Computed values

Formula; System; Functional; Remark; Shortest N–Ti bond length [Å]; Length of the longest nitrogen–titanium bond [Å]; Substrate–adsorbate bond distance d(N–Al) [Å]
TiN(111) slab capped by a complete layer of NH in place of the next N plane; "surface N atom (bonded to 3 Ti, and to Al of the adsorbate; level with the adsorbate-free surface's top heavy atom) beside the adsorbed product of the step N-H* + AlMe2(OiPr) → N-AlMe(OiPr)* + CH4, surface coverage 1.08 nm⁻²"; r2SCAN+rVV10; "an idealized termination; the product may have lower forms"; 1.96; 2.06; 1.88